Calculated properties

Formula  Symmetry  Case  experimental value  Theory  Remark  Result
orthorhombic Sn₂PbBaO₆  Imm2, no. 44  -  -  MACE-MPA-0 (machine-learned potential)  -  V/N 14.4 Å³ per atom
monoclinic AlIn₅Sb₄As₂  Cm, no. 8  -  -  r²SCAN+D3(BJ)-ATM  -  lowest zone-center optical phonon frequency (negative if imaginary) 36.52 cm⁻¹
monoclinic Pd₂CoRuSi₈  P2/m, no. 10  -  -  PBE  doubtful: it includes the strain energy of another functional's geometry  E_f -0.29 eV/atom
rhombohedral InYN₂  R3̄m, no. 166  -  -  r2SCAN  -  calculated band gap Eg 2.11 eV
Cd6S4SeTe  P3m1  -  -  PET-OMat-S (machine-learned potential)  -  E_f -0.59 eV/atom
rhombohedral MgGeO₃  R3̄, no. 148  on the lattice of MgSnO3  unstrained MgGeO3 (ilmenite structure, R-3): longitudinal speed of sound = 7.97 km/s (polycrystal), transverse speed of sound = 4.21 km/s (polycrystal)  PET-MAD-S 1.6+D3(BJ) (machine-learned potential)  -  elastic tensor component C44 47.53 GPa; Poisson's ratio from the Hill-averaged bulk and shear moduli 0.214; polycrystalline longitudinal sound velocity 6.497 km/s; polycrystalline shear wave velocity 3.918 km/s; Debye temperature ΘD from the average sound velocity 576.8 K
rhombohedral ordered ZnSe₀.₅Te₀.₅  R3m, no. 160  -  -  Stillinger-Weber (force field)  -  V/N 25.6 Å³ per atom
rhombohedral ScGaO₃  R3c, no. 161  -  -  LDA  -  calculated band gap Eg 3.53 eV
rocksalt PbS  -  -  smallest direct gap = 0.41 eV (rocksalt, 300 K, direct)  PBEsol  -  calculated smallest valence-to-conduction band gap at the same k-point 0.199 eV
monoclinic Ni₂PtRuSi₄  Pm, no. 6  -  -  PBEsol  -  electronic density of states near the Fermi level (within about 0.2 eV) 0.346 states/eV per atom
orthorhombic NbTa₂PO₁₀  Amm2, no. 38  -  -  r²SCAN+D3(BJ)  -  me* 2.06 m0
cubic SrH₂  Fm3̄m, no. 225  -  -  PBEsol  -  lowest zone-center optical phonon frequency (negative if imaginary) 627.9 cm⁻¹; ⟨ε∞⟩ 3.812
trigonal Mo₂NbS₃Se₃  P3m1, no. 156  -  -  PBE+rVV10L  doubtful: it includes the strain energy of another functional's geometry  E_f -0.86 eV/atom
trigonal Zn₃S₂Te  P3m1, no. 156  +2% biaxial strain in the (0001) plane  -  PET-OMAD-S (machine-learned potential)  -  V/N 22.6 Å³ per atom
InGaPSb  Pmm2  +2.4% biaxial strain in the (100) plane  -  PBE+D3+SOC  without LO-TO splitting  highest phonon wavenumber at q = 0 (without LO–TO splitting) 290 cm⁻¹
hexagonal GaInO₃  -  +2% biaxial strain in the (0001) plane  -  rev-vdW-DF2  -  harmonic average of the effective mass of holes over crystal directions 1.558 m0